Simulation summary

Compound	Space group	Case	Method	Calculated smallest valence-to-conduction band gap at the same k-point [eV]
lanthanum oxyselenide (La2O2Se)	I4/mmm, no. 139	+1% biaxial strain in the (001) plane, other dimensions held	HSE	3.582